{"compound": "Ge adatom on free-standing monolayer 2H-MoTe2", "method": "HSE06 hybrid DFT", "remark": "not checked against measurements", "binding energy of the free neutral atom to the sheet (positive if bound) [eV]": 0.98}
{"compound": "β-Si3N4(0001) surface with 6.0 NH2/nm² and 6.0 NH/nm²", "system": "reaction Fe(CO)5 → Fe(CO)4* + CO (neutral ligand's displacement), 1.50 nm² cell", "method": "transition-state theory on rev-vdW-DF2//r2SCAN+rVV10", "remark": "not checked against measurements", "log10 k_ads→TS (k in s⁻¹) at 300 °C": 0.2, "log10 k_ads→TS (k in s⁻¹) at 400 °C": 2.2}
{"compound": "platinum replacing one silicon atom 2.3 Å beneath the tetragonal MoSi2(110) surface terminated by molybdenum and silicon", "method": "rev-vdW-DF2", "h_Pt above the clean-surface top atomic plane [angstrom]": -2.15, "off-site displacement of Pt [angstrom]": 0.17, "Pt–Si NN distance [angstrom]": 2.46, "Pt–Mo NN distance [angstrom]": 2.67, "Bader effective charge of Pt [e]": -1.18, "maximal displacement magnitude among host atoms [angstrom]": 0.18}
{"compound": "amorphous In-Ga oxide (In:Ga = 1:5)", "system": "O atom (bonded to 3 Ga; 3.91 Å from the defect) at interstitial H (charge +1; as a hydroxyl; nearest metals Ga at 2.4 Å, In at 2.6 Å, Ga at 2.7 Å, Ga at 2.9 Å and Ga at 3.0 Å)", "method": "HSE06 on r2SCAN geometries", "remark": "such values missed their lab check; a learned potential made the glass", "electric quadrupole coupling constant C_Q of the O-17 nucleus [MHz]": 6.64}
{"compound": "bare Rh(111) surface", "system": "band of the symmetric N-H stretch of NH2 bonded to two Rh (2 modes per cell) at the reacting site after the step N2H4 → NH2* + NH2* (N2H4 dissociates at its N-N bond), 1.0 nm² cell", "method": "DFT (PBEsol)", "remark": "the product may have lower forms", "bond length averaged over the stretching bonds [angstrom]": 1.027}
{"compound": "the reaction AlH(CH3)2* → Al(CH3)2* + H* on Al/Rh-terminated RhAl(110) precovered with 5.9 Cl per nm²", "system": "1.01 nm² cell", "method": "harmonic transition-state theory on rev-vdW-DF2", "remark": "this method missed its lab check on clean surfaces' barriers; a bond is so stretched that an adsorbate may be little more than its pieces; the layer rearranges into a higher form than its reference, and a lower one may exist; it may split as it lands", "log10 of the rate constant of the forward reaction in s⁻¹ at 200 °C": 12.8, "log10 of the rate constant of the forward reaction in s⁻¹ at 300 °C": 12.8, "log10 of the rate constant of the forward reaction in s⁻¹ at 400 °C": 12.9}
{"compound": "rhombohedral aluminum oxide Al2O3", "space_group": "R-3c", "system": "cleavage along a (01-12) plane doped with Sc at Al sites, corundum-type structure, 2.05 Sc per nm² or 1 per 2 primitive cells of the plane, neutral cell, cut between atomic planes 1.35 Å apart, with O outermost on both sides", "method": "r2SCAN+rVV10 on r2SCAN geometries", "remark": "not checked against measurements", "change in the work of rigid separation from the pure host value, per scandium atom [eV]": -0.88, "rigid-block cohesive strength estimated at the separation of maximum traction in r2SCAN [GPa]": 41.7, "estimated change in peak cohesive stress (σ_max − σ_max,pure)/σ_max,pure at the r2SCAN peak-traction opening [%]": -5.9}
{"compound": "bixbyite In2O3", "space_group": "Ia-3", "system": "Ga on In's site next to Mg on In's site, charge 0, spin 1/2, on the In site with 6 O at a mean 2.18 Å and the In site with 6 O at a mean 2.19 Å, about C1 symmetry, nucleus: In with 5 O at 2.11 to 2.20 Å, 2.57 Å from the atom with the most spin", "method": "PBEsol on HSE06 geometries", "remark": "a lower, rearranged state exists", "e²Qq/h of ¹¹⁵In [MHz]": -131, "integrated spin magnetization in the atom's Voronoi volume [electrons]": 0.000}
{"compound": "bilayer of ZrSSe (S-Zr-Se from the bottom) on GaSe in AbbA AbC stacking", "system": "sites lettered from the bottom, anions in capitals, strained to a common lattice", "method": "rev-vdW-DF2", "remark": "not checked against measurements; sensitive to the choice of valence shells", "energy difference from the AbbA BcA-stacked bilayer [meV per unit cell]": 68.61, "vdW gap d_vdW (atomic plane to atomic plane) [angstrom]": 3.622}
{"compound": "HfO2(-111) (monoclinic, chlorinated surface, 9.2 Cl/nm²)", "system": "ligand transfer Cl* + Hhfac → hfac* + HCl, which hands hfac to a top Hf atom (originally bonded to 4 O and 3 Cl), 1.31 nm² cell", "method": "RPBE//r2SCAN+rVV10", "remark": "r2SCAN+rVV10 missed its lab check on barriers; a far lower form of the product probably exists; a lower path may exist; includes the strain of a crowded layer; the saddle may be that of another motion", "reverse barrier height referenced to the adsorbed products [eV]": 0.69}
{"compound": "heavily As-doped diamond (Fd-3m, doping concentration 2.8 × 10²¹ cm⁻³, 1.56% of C lattice sites)", "system": "periodic array of neutral dopants, at the undoped r2SCAN lattice", "method": "r2SCAN meta-GGA", "⟨Δa/a⟩ expected on full cell relaxation [%]": 1.121, "fractional lattice constant change divided by dopant number density [Å3]": 4.04}
{"compound": "antipolar Pbca phase of Hf0.25Zr0.75O2 with Sr substituted on 6.25% of the cation sites and 3.12% of the O sites vacant for charge compensation", "system": "stress-free, one quasi-random Zr23Hf7Sr2O62 cell", "method": "r2SCAN+rVV10", "remark": "not checked against measurements", "relative energy with respect to the ferroelectric Pca2_1 phase [meV per formula unit]": -21.2}
{"compound": "solid Re(Et)O3", "system": "molecular crystal, space group P21/c, 4 formula units per primitive cell", "method": "rev-vdW-DF2", "mean Re-O bond length [angstrom]": 1.730, "mean Re-C bond length [angstrom]": 2.069, "shortest O···H contact between neighbouring molecules [angstrom]": 2.49, "shortest O···C contact between neighbouring molecules [angstrom]": 3.32, "smallest intermolecular H–H separation [angstrom]": 2.49, "smallest intermolecular Re–Re separation [angstrom]": 4.36}
{"compound": "Co diffusion along the Σ11 (113)[1-10] symmetric tilt grain boundary in fcc Ir", "method": "r2SCAN meta-GGA", "remark": "this method missed its lab check", "segregation energy, E_seg, with respect to the most stable bulk site in Ir (negative for attraction) [eV]": -0.12}
{"compound": "cubic intermetallic ScAl", "space_group": "Pm-3m", "system": "vacancy-mediated yttrium diffusion, on Sc's site, paired with a vacancy of Sc", "method": "r2SCAN meta-GGA", "remark": "this method missed its lab check; the whole cell distorts, so it may depend on the cell's size; an upper bound", "activation energy of diffusion at a fixed vacancy concentration [eV]": 1.56}
{"compound": "reaction Ni(CH2CHCH2)2(g) + 4 SiH3N(CH3)2(g) → NiSi2(s) + 2 SiH3CH2CHCH2(g) + 4 HN(CH3)2(g) + H2(g)", "method": "ωB97M(2) with measured sublimation enthalpies and rev-vdW-DF2's formation energy of the solid", "remark": "the same calculation in ωB97M-V missed its lab check", "ΔH_298K for the reaction [eV]": -0.22}
{"compound": "flat-constrained layered hexagonal Al0.67Sc0.33N with 2.08% As substitution on the anion sublattice", "system": "stress-free, one quasi-random Al32Sc16N47As cell", "method": "r2SCAN+rVV10", "remark": "not checked against measurements", "lattice parameter a [angstrom]": 3.438, "c-axis lattice parameter [angstrom]": 4.349}
{"compound": "the gas-phase dissociative ionization e⁻ + ZnCpCl → ZnCl + Cp⁺ + 2 e⁻", "method": "CCSD(T)//ωB97X-D3(BJ)", "remark": "not checked against measurements", "thermochemical threshold at 0 K [eV]": 11.63}
{"compound": "zirconium at the coincidence-lattice interface of rhodium (111) with the (0001) face of β-phase Si3N4", "system": "one solute atom per 1.56 nm², matched at 25:3 surface cells, rotated by 30°, Si3N4 strained by 2% and 2%", "method": "DFT (PBEsol)", "remark": "not checked against measurements; an idealized interface, with no sites tried inside the Si3N4", "E_seg at the most favorable segregation site, relative to a substitutional site in bulk Rh (negative if bound) [eV]": -1.30}
{"compound": "bilayer of GaSe-type Ga2SSe (S-Ga-Ga-Se from the bottom) on H-MoTe2 in AbA BccB stacking", "system": "sites lettered from the bottom, anions in capitals, strained to a common lattice", "method": "HSE06 on r2SCAN+rVV10 geometries", "remark": "not checked against measurements", "K-point valence band edge referenced to the upper vacuum level [eV]": -5.072, "layer 1 contribution to the VBM (layers counted from the bottom) [%]": 100, "layer 2 contribution to the VBM (layers counted from the bottom) [%]": 0.00, "conduction band minimum at K relative to the top vacuum level [eV]": -3.725, "fraction of the CBM state localized on layer 1 from the bottom [%]": 100, "fraction of the CBM state localized on layer 2 from the bottom [%]": 0.00}
{"compound": "interstitial Fe in a-SiN:H with 20 at.% H", "system": "charge 0, mean over cells", "method": "PBEsol on r2SCAN geometries", "remark": "not checked against measurements; the glass is a bond-switching model; an electronic state is unsure; the glass settles at the lowest site, which raises the barrier; a lower path may be missing; the guest binds to a flaw of the glass in some cells", "barrier to diffuse 10 Å from its lowest-energy site [eV]": 2.51}
{"compound": "wurtzite ZnO in which Li replaces 4.17% of the cations and 2.08% of the O sites are left vacant for charge compensation", "system": "stress-free, one quasi-random Zn46Li2O47 cell", "method": "r2SCAN+rVV10", "remark": "not checked against measurements", "lattice parameter a [angstrom]": 3.230, "c-axis lattice parameter [angstrom]": 5.193}
{"compound": "amorphous SiO2 with 4.1 F per nm²", "system": "C atom (bonded to 3 H and N; one of 4 alike) of intact adsorbed Mo(NtBu)2(NMe2)2, coverage 0.69 per nm²", "method": "r2SCAN on r2SCAN+rVV10 geometries", "remark": "one small patch, and a learned potential made the glass; the surface is metastable, as it has a lower form", "C Bader charge (ground state) [e]": 0.34, "Bader charge on C in the core-hole state, including the charge of the hole [e]": -0.77, "Bader electron gain ΔN of the adsorbate in response to core ionization (overestimates the transferred charge)": 0.04, "range (max − min) of C 1s shifts over like atoms in the initial-state approximation [eV]": 0.48}
{"compound": "As in place of Si at the CSL interface of tetragonal MoSi2(110) with body-centered cubic Ta(110)", "system": "one solute atom per 1.06 nm², matched at 3:7 surface cells, rotated by 24.7°, Ta strained by 1.4% and -3.1%", "method": "r2SCAN meta-GGA", "remark": "not checked against measurements; an idealized interface, with no sites tried inside the Ta; the conductor would break within itself first", "free-surface segregation energy from a substitutional site in bulk MoSi2, solute on the Ta fracture surface (negative if bound) [eV]": -2.17}
{"compound": "hexagonal La2O3", "space_group": "P-3m1", "system": "O_i–Al_La complex, charge -2", "method": "r2SCAN meta-GGA", "remark": "such values missed their lab check", "initial-state chemical shift of the oxygen 1s binding energy for one atom 0.8 Å from the centre of the defect, referenced to the perfect lattice [eV]": -0.12, "initial-state chemical shift of the oxygen 1s binding energy for one atom 2.2 Å from the centre of the defect, referenced to the perfect lattice [eV]": -1.05, "initial-state chemical shift of the oxygen 1s binding energy for one atom 2.6 Å from the centre of the defect, referenced to the perfect lattice [eV]": 0.02, "ΔE_B(O 1s) relative to the perfect crystal (initial state, mean of 2 atoms 2.8 Å from the defect centre) [eV]": -0.21, "ΔE_B(O 1s) relative to the perfect crystal (initial state, mean of 2 atoms 3.5 Å from the defect centre) [eV]": -0.02, "ΔE_B(O 1s) relative to the perfect crystal (initial state, mean of 2 atoms 3.7 Å from the defect centre) [eV]": -0.52}
{"compound": "interstitially incorporated H in amorphous In–Ga–Sn–Zn–O (atomic ratio In:Ga:Sn:Zn = 2:1:1:2)", "system": "145-atom sample no. 3", "method": "r2SCAN + transition-state theory", "remark": "a learned potential made the glass; the activation energy is too high, to judge by measurements on In-Ga-Zn oxides", "E_a from an Arrhenius fit of the defect diffusivity over 100–400 °C, charge state +1 [eV]": 0.91, "log10 of the frequency factor D_0 for diffusion in cm²/s, charge +1, 100–400 °C": -1.9}
{"compound": "amorphous In-Ga-Zn oxide (In:Ga:Zn = 2:1:3)", "system": "In atom (bonded to 6 O; 2.50 Å from the defect) at interstitial H (charge -1; as a hydroxyl; nearest metals In at 2.5 Å, In at 2.5 Å, Zn at 2.9 Å, In at 2.9 Å and Zn at 3.0 Å)", "method": "r2SCAN meta-GGA", "remark": "not checked against measurements; a learned potential made the glass; metals trap two of the electrons, and in HSE06 such forms are almost never as stable as charge +1; includes a lasting rearrangement of the glass; without the cell's charged background, about 0.2 eV higher per unit of positive charge; with the core hole its sign may differ", "In 1s binding energy shift in the initial-state approximation, relative to the In mean in the pristine film [eV]": -0.12, "initial-state ΔBE(In 1s) vs. the same atom without the defect [eV]": -0.05}
{"compound": "4H-SiC", "system": "Mo_i, 4H polytype, charge +2, spin 1, about Cs symmetry, nucleus: Si with 4 C at 1.76 to 2.04 Å and 1 Mo at 2.24 Å, 2.24 Å from the atom with the most spin, mean of 2 alike", "method": "DD-PBE0 on HSE06 geometries", "remark": "the ground state is unsure; the isotropic part lacks core polarization", "²⁹Si isotropic hyperfine coupling constant [MHz]": 12.9, "anisotropic part b of the silicon-29 hyperfine interaction (where A∥ = a + 2b) [MHz]": 1.10}
{"compound": "the third transition state in the aqueous cleavage of the Si-O bond of SiF3-OGa(OH)2(H2O) (a cluster model of a silicate of Ga) by HF2⁻", "system": "3 further explicit waters, etchant at 1 mol/L, associative path; at this point: Si-F forms and H transfer", "method": "B3LYP-D4/C-PCM", "Si–O_LG distance (LG: leaving group) [angstrom]": 1.722, "magnitude of the imaginary wavenumber [1/cm]": 86, "bond-forming Si–F distance [angstrom]": 2.895, "angle θ between the incipient bond and the bond to the leaving group (LG) [°]": 75}
{"compound": "H-terminated Si0.5Ge0.5(100)-(2×1) (one H per dimer atom)", "system": "band of the N-C stretch of CH2 bonded to C and N (mixed with the C-C stretch of CH3 bonded to C; the lower in wavenumber of 2 such; one mode per cell) at the reacting site after the step Si-H* + Hf(NEtMe)4 → Si-Hf(NEtMe)3* + HNEtMe, 1.2 nm² cell", "method": "r2SCAN+rVV10", "remark": "not checked against measurements; one random arrangement of the alloy; the product may have lower forms", "I_IR per cell (E ⊥ surface) [km/mol]": 0.7}
{"compound": "the reaction SiH3Cl* → SiH2Cl* + H* on Si-terminated PtSi(011) (axes b < a < c) precovered with 17.7 Pt per nm²", "system": "1.58 nm² cell", "method": "harmonic transition-state theory on rev-vdW-DF2", "remark": "this method missed its lab check on clean surfaces' barriers; an adsorbed state may be short-lived; the path may rise further; only an estimate, as no saddle converged; further bonds break past the saddle", "log10 k_b (s⁻¹ per site, unit coverages) at 300 °C": 2.1}
{"compound": "the aqueous reaction H2O + Al(OH)2(NHAlF2(H2O))(H2O) → Al(OH)2(NH2)(H2O) + AlF2(OH)(H2O)", "system": "undissociated molecules at 1 mol/L in pure water, no explicit solvent", "method": "r2SCAN-D4/SMD//B3LYP-D4", "remark": "checked against only a few measurements", "ΔG at 25 °C [kJ mol⁻¹]": -28.4}